Calculated properties

r²SCAN run on Ba7ZnTa32O88 in P312 finished: net magnetic moment μ = 0.00 μB per atom
r²SCAN run on Ti2Zn2In in Cmmm (remark: the magnetic order is undecided) finished: net magnetic moment μ = 0.00 μB per atom
LDA run on TlNiS in P21/c finished: net magnetic moment μ = 0.00 μB per atom
r²SCAN run on Mg6Zn7 in R-3m finished: net magnetic moment μ = 0.00 μB per atom